Simulation summary

## CoNiCu4 [P3m1], (11-20) surface, 7.5 Å film
AM05 results
density of electronic states g(E) within roughly 0.2 eV on either side of the Fermi level: 0.748 states/eV per atom
spin polarisation of the electronic states near the Fermi level: -55.18 %
largest single-site spin moment (m_max): 1.854 μB

## Hf₅Rh₄Zn [P4/mmm]
HISS results
calculated band gap Eg: 0.00 eV

## KAgSe [P4/nmm], (100) surface, 8.9 Å film
HSEsol results
calculated minimum direct energy gap: 1.453 eV

## Pt₃Ga, (101)-oriented slab, about 9 Å thick, with nickel in place of the outermost platinum
PBEsol+DMFT results
calculated band gap Eg: 0.00 eV